PBEsol predicts that InGa2P3 (P3m1) (-2% uniaxial strain along [0001]) has a volume of 22 Å³/atom.